[r2SCAN+rVV10] tetragonal In2AlF5 (I4mm): elastic stiffness constant C11 = 19.7 GPa, elastic stiffness constant C12 = 16.5 GPa, elastic stiffness constant C13 = 13.5 GPa, elastic stiffness constant C33 = 19.4 GPa, elastic stiffness constant C44 = 3.1 GPa, elastic stiffness constant C66 = 2.0 GPa
[r2SCAN+rVV10] Na2PaPuSe4 (P2/m): net spin moment = 0.9 μB/atom